{"formula": "(0001) surface of β-Si3N4 covered by 6.0 NH2 and 6.0 NH per nm²", "case": "reaction N-H* + Si2Cl6 → N-SiCl3* + SiHCl3 (first ligand exchange; SiCl3 = trichlorosilyl), periodic surface cell, 1.50 nm²", "xc": "r²SCAN+rVV10", "remark": "other bonds change too", "zero-point correction to the activation barrier (from the adsorbed state) [eV]": -0.17, "zero-point correction to the adsorption energy before reaction [eV]": 0.05}
{"formula": "the reaction Mo(NH2)(CO)4* → Mo(NH)(CO)4* + H* on Mo/N-terminated β-Mo2N(001)", "xc": "optB88-vdW//rev-vdW-DF2", "remark": "this method puts whole depositions too far uphill", "reaction energy (each species adsorbed separately) [eV]": 0.03}
{"formula": "Fe", "sg": "Im-3m, cubic", "case": "interstitial C atom, ferromagnetic, CH4 and H2 partial pressures of 1 bar each, assuming no compound formation", "xc": "r²SCAN on rescaled RPBE geometries", "remark": "the same calculation in RPBE missed its lab check on heats of solution; this functional tends to overestimate metals' moments; beyond the dilute limit, so only a formal value", "log10 of the solubility in C atoms per host atom (800 °C)": -0.8}
{"formula": "Y-doped wurtzite AlN with Y on 4.17% of cation sites", "case": "zero external stress, single Al46Y2N48 SQS cell, lowest-lying free (unconstrained) switching path found, 48-f.u. cell", "xc": "GGA-PBEsol", "remark": "not checked against measurements", "switching barrier [meV per formula unit]": 82.0}
{"formula": "amorphous form of HfOF2", "case": "reaction Hf(hfac)* + 3 F* → Hf vacancy + HfF3(hfac)(g) at a top Hf atom (originally bonded to 6 F), 1.39 nm^2 surface supercell", "xc": "rev-vdW-DF2//r²SCAN+rVV10", "remark": "not checked against measurements; a state may be metastable; one site of one small amorphous model", "desorption energy of the etch product [eV]": 2.38}
{"formula": "asymmetric Σ3 (441)//(225) tilt boundary about [1-10] in BCC Mo", "xc": "r²SCAN", "remark": "not checked against measurements", "work of separation [J/m²]": 4.75}
{"formula": "reaction of Si(NHSiH3)2F-NHSiH3 (Si3N4 cluster model) with two HF in water to break the Si–N bond", "case": "3 extra explicit H2O, [preassociated etchant] = 1 M, associative mechanism", "xc": "PBE0-D3(BJ)/SMD//B3LYP-D4", "remark": "this method missed its lab check; ωB97M-V's Si-N barriers are far below those from measured etch rates", "Gibbs energy barrier at 25 °C (largest rise from the reactants or any minimum reached first) [kJ/mol]": 52.1, "log10 of the Eyring rate per bond in s⁻¹ (25 °C, 1 mol/L of preassociated etchant)": 3.7}
{"formula": "amorphous SiO2 with 4.1 OH per nm²", "case": "tetrakis(dimethylamido)zirconium adsorbed, 1.45 nm² cell", "xc": "r²SCAN+rVV10", "remark": "not checked against measurements; one patch of a glass that a learned potential made; the slab has a lower form", "molecular adsorption energy (negative if bound) [eV]": -1.39}
{"formula": "4H-SiC", "case": "Si self-interstitial, 4H polytype, charge -2, C1 symmetry, atom: the defect's Si, with 2 C and 4 Si as neighbours", "xc": "r²SCAN", "remark": "further local modes may be missing", "on-site force constant (stiffest axis, with all other atoms held) [eV/Å²]": 40.1, "on-site force constant (middle axis, with all other atoms held) [eV/Å²]": 27.3, "on-site force constant (softest axis, with all other atoms held) [eV/Å²]": 13.3}
{"formula": "Sn-doped anatase TiO2 (5 Sn replacing Ti per 8 f.u.)", "case": "one special quasirandom structure, stress-free, space group P2, ideal anatase axes ordered a ≤ b, monodomain, fixed strain, T = 0 K", "xc": "r²SCAN+rVV10 with PBEsol's Born charges and ε∞", "remark": "this method missed its lab check", "lowest principal static permittivity": 11.9, "middle principal static permittivity": 15.5, "highest principal static permittivity": 17.5}
{"formula": "AlN(0001) surface with 3/4 ML NH2 and 1/4 ML NH3 atop Al, after substitution of Br for 9.0 NH2 per nm²", "case": "reaction NH2(surface) + HBr(g) → Br(surface) + NH3(g), 1.00 nm^2 surface supercell", "xc": "r²SCAN+rVV10", "remark": "not checked against measurements; a rebuilt layer, which a real surface needn't reach; the polar slab has an unscreened field", "mean reaction energy (from zero up to this coverage) [eV]": -0.40, "mean reaction energy (from 6.0 per nm² up to this coverage) [eV]": 0.13}
{"formula": "elementary step cyclo[CH2CH2CH2CH2CHCH]* → cyclo[CH2CH2CH2CHCHCH]* + H* on the Cu(111) surface", "xc": "harmonic transition-state theory on rev-vdW-DF2", "remark": "this method missed its lab check on barriers", "log10 of the forward rate constant in s⁻¹ (200 °C)": 2.8, "log10 of the forward rate constant in s⁻¹ (300 °C)": 4.5, "log10 of the forward rate constant in s⁻¹ (400 °C)": 5.7, "log10 of the backward rate constant in s⁻¹ (300 °C, per site at unit coverages)": 8.8, "log10 of the reaction probability per collision from the gas (300 °C)": -6.5}
{"formula": "unimolecular gas-phase decomposition of Ir(CO)2(NO) to Ir(CO)(NO) + CO", "xc": "PBE0-D3(BJ)//ωB97X-D3(BJ)", "remark": "not checked against measurements", "bond dissociation energy at 0 K [eV]": 1.77}
{"formula": "gaseous InH2(hmds)", "case": "name: (bis(trimethylsilyl)amido)dihydridoindium", "xc": "ωB97M-V without VV10//ωB97X-D3(BJ)", "remark": "not checked against measurements", "mean static electronic polarizability [Å³]": 24.6}
{"formula": "SiMe3(NMe2) adsorbed on bare monoclinic HfO2(-111)", "case": "adsorbed without dissociation, 0.76/nm²", "xc": "RPA+rSE@PBEsol//r²SCAN+rVV10", "remark": "not checked against measurements", "adsorption energy (negative if bound) [eV]": -1.45}
{"formula": "diamond cubic Si", "case": "substitutional N impurity next to a lattice vacancy, charge 0, spin 1/2, about Cs symmetry, nucleus: Si with 4 Si at 2.36 Å, 5.92 Å from the atom with the most spin, mean of 2 alike", "xc": "HSE", "remark": "the isotropic part lacks core polarization", "isotropic ²⁹Si hyperfine coupling a [MHz]": -11.9, "axial ²⁹Si hyperfine coupling b (A∥ = a + 2b) [MHz]": -2.01}
{"formula": "parallel-plate capacitor of wurtzite-type Al0.67Sc0.33N(0001) with both Pt(111) plates grounded", "case": "12 cation layers, ordered zigzag chains of the minority cation, mismatch taken up by straining the fcc Pt, abrupt interfaces, no domain walls", "xc": "PBEsol with a finer k-mesh on r²SCAN+rVV10 geometries", "remark": "the same calculation in r2SCAN+rVV10 missed its lab check; includes any change in the interface's bonding", "change in the electron barrier on polarization switching (pointing away from the electrode minus toward it) [eV]": -0.31}
{"formula": "amorphous InGaZnO4 quenched at 270 K/ps", "case": "In atom (neighbours O at 2.00, 2.05 and 2.15 Å; nearest metal Zn at 3.01 Å; 1.62 Å from the defect) with the most spin in its sphere at an O vacancy (charge +1; the missing O was bonded to 1 In and 3 Zn; nearest metals In at 1.6 Å, Zn at 1.9 Å, Zn at 2.3 Å, Zn at 2.4 Å and Ga at 3.6 Å)", "xc": "r²SCAN", "remark": "not checked against measurements; a learned potential made the glass; this method's Ga and In couplings were 30 to 70% too small in two measured radicals; the isotropic part lacks core polarization; this form is never the stable one in HSE06", "isotropic ¹¹⁵In hyperfine coupling [MHz]": 2092, "principal ¹¹⁵In hyperfine value (smallest in size) [MHz]": 2008, "principal ¹¹⁵In hyperfine value (middle in size) [MHz]": 2010, "principal ¹¹⁵In hyperfine value (largest in size) [MHz]": 2257}
{"formula": "SiICH2CHCH2 dissociation into CH2CHCH2 and SiI on the Si-terminated (011) surface of PtSi (lattice axes b < a < c)", "xc": "r²SCAN+rVV10//rev-vdW-DF2", "remark": "the same calculation in rev-vdW-DF2 missed its lab check", "activation barrier from the adsorbed reactant [eV]": 0.79}
{"formula": "gaseous Ti(OEt)", "case": "name: ethoxotitanium", "xc": "ωB97X-D3(BJ)", "remark": "a ground state's spin is unsure", "zero-point energy [eV]": 1.897}
{"formula": "single N-for-O substitution in an amorphous oxide with cation composition In:Ga:Zn = 2:3:1", "case": "site: O, original coordination: 2 Ga (1.85, 2.02 Å) + 1 In (2.09 Å), Fermi level: CBM, reference states: ½N2 and ½O2", "xc": "DD-PBE0", "remark": "a learned potential made the glass; not checked against measurements, and a related check on crystals missed; one site in one model; includes a lasting rearrangement of the glass", "formation energy (charge -1) [eV]": 3.44}
{"formula": "gas-phase conversion of NbCl5 to Nb(CH3O)Cl4 via protonolysis by CH3OH with release of HCl", "xc": "transition-state theory with Eckart tunneling on ωB97M-V//ωB97X-D3(BJ)", "remark": "this method missed its lab check on rates", "log10 of the rate constant in cm³ molecule⁻¹ s⁻¹ (100 °C, high-pressure limit)": -13.5, "log10 of the rate constant in cm³ molecule⁻¹ s⁻¹ (200 °C, high-pressure limit)": -13.6, "log10 of the rate constant in cm³ molecule⁻¹ s⁻¹ (300 °C, high-pressure limit)": -13.6, "log10 of the rate constant in cm³ molecule⁻¹ s⁻¹ (400 °C, high-pressure limit)": -13.5}
{"formula": "Ti-substituted Pca2₁ Hf0.5Zr0.5O2, 6.25% of cation sites", "case": "(111) thin film, in-plane biaxial strain -1%, one Hf15Zr15Ti2O64 quasirandom supercell, homogeneous ferroelectric switching with the path passing through the tetragonal polymorph", "xc": "r²SCAN", "remark": "not checked against measurements", "switching barrier [meV per formula unit]": 53.5, "energy of the reversed state relative to the start, with the dopants left in place [meV per formula unit]": 0.9, "spontaneous polarization (half the charge switched along c) [μC/cm²]": 53.5}
{"formula": "gas-phase conversion of TaF5 to TaF4I via protonolysis by HI with release of HF", "xc": "ωB97X-D3(BJ)", "Ta-I distance (new bond in the first product) [Å]": 2.60, "Ta-I Mayer bond order (new bond in the first product)": 1.23, "Hirshfeld charge on the Ta in the first product [e]": 0.86, "H-F distance (new bond in the second product) [Å]": 0.93, "H-F Mayer bond order (new bond in the second product)": 0.97}
{"formula": "tetragonal (P4mm) KNbO3(001) sandwiched between SrO-terminated SrIrO3(001) electrodes under short-circuit conditions", "case": "17 cation planes thick, ending in NbO2, cubic perovskite SrIrO3 strained to fit the film, abrupt single-domain model, at the interface that the polarization points away from", "xc": "r²SCAN+rVV10", "remark": "not checked against measurements", "areal density of contacts from the film's Nb to the electrode's O [per nm²]": 6.3, "shortest length of contacts from the film's Nb to the electrode's O [Å]": 2.00, "mean length of contacts from the film's Nb to the electrode's O [Å]": 2.00, "areal density of contacts from the film's O to the electrode's Sr [per nm²]": 25.4, "shortest length of contacts from the film's O to the electrode's Sr [Å]": 2.83, "mean length of contacts from the film's O to the electrode's Sr [Å]": 2.83}
{"formula": "anatase (TiO2)", "case": "Cu-for-Ti substitution, charge -1, spin 1, about D2d symmetry, nucleus: Ti with 6 O at 1.90 to 2.01 Å, 3.01 Å from the atom with the most spin, mean of 4 alike", "xc": "r²SCAN on HSE06 geometries", "net spin on the atom (in its Voronoi cell) [electrons]": -0.003}
{"formula": "AlH2(CH3)* → AlH2* + CH3* on Al/Ni-terminated NiAl(110)", "xc": "harmonic transition-state theory on optB88-vdW//rev-vdW-DF2", "remark": "the same calculation in rev-vdW-DF2 missed its lab check on barriers", "log10 of the forward rate constant in s⁻¹ (200 °C)": 3.5, "log10 of the forward rate constant in s⁻¹ (300 °C)": 5.1, "log10 of the forward rate constant in s⁻¹ (400 °C)": 6.1, "log10 of the backward rate constant in s⁻¹ (300 °C, per site at unit coverages)": 12.2, "log10 of the reaction probability per collision from the gas (300 °C)": 0.0}
{"formula": "ordered Hf0.5Zr0.5O2", "sg": "Pc, monoclinic", "case": "C-for-O substitution, polar orthorhombic phase, Hf and Zr in alternate (001) planes, charge +3, spin 1/2, on the O site with 2 Hf and 2 Zr at a mean 2.19 Å, about C1 symmetry, nucleus: Hf with 6 O at 2.03 to 2.29 Å and 1 C at 2.26 Å, 2.26 Å from the atom with the most spin", "xc": "HSE", "remark": "the isotropic part lacks core polarization", "isotropic ¹⁷⁷Hf hyperfine coupling a [MHz]": 41.5, "axial ¹⁷⁷Hf hyperfine coupling b (A∥ = a + 2b) [MHz]": 10.7}
{"formula": "polar orthorhombic (Pca21) ZrO2 with Cr on 6.25% of the cation sites and compensating vacancies on 1.56% of the O sites", "case": "fully relaxed (zero stress), one Zr30Cr2O63 SQS realization, single ferroelectric domain, Voigt axes 1 ∥ long lattice vector and 3 ∥ P counted from fluorite", "xc": "GGA-PBEsol", "remark": "not checked against measurements", "elastic constant C44 [GPa]": 76, "elastic constant C55 [GPa]": 69, "elastic constant C66 [GPa]": 111}
{"formula": "dissociative ionization of gaseous CoBr(CO) to CoBr⁺ + CO + 2e⁻ by electron impact", "xc": "r²SCAN-D4//ωB97X-D3(BJ)", "remark": "not checked against measurements; an electronic state is unsure", "thermochemical threshold energy at 0 K [eV]": 10.75}
{"formula": "Ti5Si3", "sg": "P63/mcm, hexagonal", "case": "Au diffusing interstitially", "xc": "optB86b-vdW on r²SCAN geometries", "remark": "not checked against measurements", "migration barrier (along [001]) [eV]": 0.59, "upper bound on the migration barrier (in all three dimensions) [eV]": 3.64, "solution energy at the highest saddle (against bulk Au) [eV]": 1.68, "energy of the true interstitial above the lowest form, where it takes a host atom's site [eV]": 0.47, "migration barrier as a true interstitial, never resting on a host atom's site [eV]": 0.12}
{"formula": "the gas-phase reaction InF3(thf) → InF3 + THF", "case": "thf: tetrahydrofuran", "xc": "a collision-limit estimate on ωB97M-V//PBE0-D3(BJ)", "remark": "not checked against measurements", "log10 of an upper bound on the high-pressure rate constant in s⁻¹ (200 °C)": 3.7, "log10 of an upper bound on the high-pressure rate constant in s⁻¹ (300 °C)": 6.1, "log10 of an upper bound on the high-pressure rate constant in s⁻¹ (400 °C)": 7.8}